Computed values

CsAcO2 (P63/mmc) was studied in r2SCAN, where its magnetization M equals 0.00 μ_B/atom.

Within r2SCAN+rVV10, the zirconium palladium arsenide Zr3Pd4As4 (P-43m, No. 215) is found to have a magnetization M of 0.00 μ_B/atom.

NaLiMoO4 (Imma) was studied in PBEsol, where its magnetization M equals 0.00 μ_B/atom.

the strontium tin nitride SrSnN2 (R-3m, No. 166) was studied in r2SCAN+rVV10, where its magnetization M equals 0.00 μ_B/atom.

Cs2Lu2Sn3O10 (C2/m) was studied in r2SCAN, where its magnetization M equals 0.00 μ_B/atom.

BPTh2 (R-3m, No. 166) was studied in r2SCAN, where its magnetization M equals 0.00 μ_B/atom.

the zirconium niobium silicide Zr3Nb2Si5 (Cmcm, No. 63) was studied in r2SCAN, where its magnetization M equals 0.00 μ_B/atom.

intermetallic ThOs2Al (R-3m, No. 166) was studied in r2SCAN (remark: the magnetic order is undecided), where its magnetization M equals 0.32 μ_B/atom.